Simulation summary

## the reaction SiH2I2* → SiHI2* + H* on Si-terminated NiSi2(111) precovered with 5.2 CH2CHCH2 per nm², 1.15 nm² cell
RPBE//rev-vdW-DF2 results
remark: the layer has a lower arrangement that the search missed; the surface itself rearranges; the search may have missed a lower arrangement of the layer; the barrier may be too low, as DFT didn't follow the whole path
TS energy vs. gas-phase reactant: 1.85 eV

## Cl occupying the oxygen site in amorphous 2:1:1 In-Ga-Zn oxide, O site, first shell in the undefected cell: 2 Zn at 1.99, 2.02 Å + 2 In at 2.15, 2.17 Å
HISS results
remark: a learned potential made the glass; not checked against measurements; one site in one model
Fermi level, counted upwards from the conduction band minimum, at which the ion takes two electrons and parts into a neutral O vacancy and a distant ion (charge +1): 0.00 eV

## Br/Si(100)-(2×1) (two Br per dimer, one on each atom), one impact of a neutral 35 eV Ar atom, 0° incidence, targeted 0.1 Å from the highest atom, which is Br, passing 0.10 Å from Br 2.1 Å over the top and 0.70 Å from Si level with the top, 0 K slab, when the force on the projectile peaks
RPBE on r2SCAN geometries results
remark: not checked against measurements; one trajectory, not a mean
potential energy change ΔE_pot from the resting slab and far-off projectile: 24.63 eV

## cubic Y2O3 (Ia-3), Si on Y's site next to a vacancy of O, charge +2, spin 1/2, on the Y site with 6 O at a mean 2.28 Å, about C1 symmetry, nucleus: O with 4 Y at 2.20 to 2.36 Å, 6.06 Å from the atom with the most spin
HSE06 results
p-orbital spin population in the atom's PAW sphere: 0.006 electrons

## the reaction Ru(chd)(CO)* → Ru(chd)* + CO* on Ru/Si-terminated CsCl-type RuSi(110) precovered with 14.4 Si per nm², 0.97 nm² cell, chd: 1,3-cyclohexadiene
r2SCAN+rVV10//rev-vdW-DF2 results
remark: the same calculation in rev-vdW-DF2 missed its lab check on clean surfaces' barriers; the surface itself rearranges; the saddle has no imaginary mode on a rigid slab
forward barrier Ea,fwd, referenced to the adsorbed reactant: 1.11 eV

## freestanding (112)-oriented tetragonal HfO2 (P42/nmc) thin film with a thickness of 8 cation layers, indices referred to a 3.6 × 3.6 × 5.2 Å cell, 1 O adsorbed as peroxide per 36 Å² surface cell on each side
HSE06 on r2SCAN+rVV10 geometries results
remark: not checked against measurements; the bare film is only metastable
surface peroxide formation energy E_f per extra O atom (bare slab reference, O2 reservoir, negative if favorable): -0.485 eV
change in ionization potential relative to the bare film (from the bulk VBM, averaged over both surfaces): 1.41 eV

## O(2×1)/Mo(110) with threefold-hollow adsorption at θ_O = 0.5, Cl atom (bonded to Ta; Cl-Ta 2.30 Å) of intact adsorbed TaCl5, at a coverage of 0.89/nm²
r2SCAN ΔSCF on r2SCAN+rVV10 geometries results
remark: not checked against measurements; at best metastable, as a reacted form is lower
initial-state part of the Cl 2p3/2 shift (relative to Cl bonded to Ta in gaseous TaCl5, a mean over 5 such atoms, after adding the adsorbate-free surface's work function): -0.10 eV

## tetragonal (P4mm) KNbO3(001) sandwiched between short-circuited Ir(001) electrodes, single-domain slab of 16 cation layers, bottom plane NbO2, top plane KO, fcc Ir constrained to the slab's in-plane lattice, abrupt contacts, initially downward polarization spontaneously reversed to upward
r2SCAN+rVV10 results
remark: the same calculation in HSE06 missed its lab check; sensitive to the k-mesh; a band edge is near the Fermi level in r2SCAN+rVV10, so carriers may spill into the film
φBn at the interface where P points from the electrode into the film: 0.23 eV
electron barrier height for polarization directed toward the interface: -0.05 eV
hole barrier Φh at the interface with negative bound polarization charge: 1.75 eV
hole SBH at the interface on the head side of the polarization vector: 2.04 eV